When a Ga dangling bond back-bonded to three N atoms near the Al2O3/Al0.25Ga0.75N(0001) interface (0.9 Å into the Al0.25Ga0.75N from interface 1, the Ga face, (0001), of Al0.25Ga0.75N against Al2O3, total charge 0, reaction: Ga• + NH3 → Ga-NH2 + H) is calculated with HISS (remark: one path at one site in one model; the released atom ends up bonded, not free; not checked against measurements), the transition-state energy relative to the isolated neutral dangling bond and gas-phase NH3 is 2.28 eV and the energy of the final state with respect to the neutral dangling bond plus free NH3 is 1.89 eV.
We ran DFT-r2SCAN on a Si dangling bond (backed by three Si, a centre of the Pb family) near the interface of SiO2 on a Si(110) substrate (0.9 Å into the Si from interface 1, total charge 0, reaction: Si• + NH3 → Si-NH2 + H) (remark: one path at one site in one model; the released atom ends up bonded, not free; an end point may not be fully relaxed; more than one step, with one saddle converged; not checked against measurements) and found that its transition-state energy relative to the isolated neutral dangling bond and gas-phase NH3 is 0.97 eV.